Calculated properties

Crystal	Case	Method	Shortest Ga_ads–H_surf bond distance [Å]
GaMe3 adsorbed on Ge(110), with one H on each top Ge atom	coverage 0.74 per nm², intact	r²SCAN+rVV10	2.20